rhombohedral Sb2Te3, tin-for-tellurium substitution, Wyckoff position 6c, coordinated by 3 Sb at an average distance of 3.00 Å / HSE06 / distance from the Sn atom to its nearest neighbour, Sb (charge 0): 2.98 Å / displacement of the Sn atom from the lattice site (charge 0): 0.48 Å